Simulation summary

crystal	case	theory	remark	minimum O-Rh distance between adsorbate O and surface Rh [angstrom]
HCOOH on clean Rh(111)	non-dissociative adsorption, θ = 1.01 nm⁻²	vdW-DF2	at best metastable, as a reacted form is lower in r2SCAN+rVV10	2.28